Simulation summary

a Si dangling bond (backed by three C) near the interface of SiO2 on 4H-SiC(11-20), 0.8 Å into the 4H-SiC from interface 1 by HSE06 (remark: one site in one model; this method failed its lab check) → transition level above valence band of amorphous SiO2 (0/-1) 5.23 eV, transition level below conduction band of amorphous SiO2 (0/-1) 2.25 eV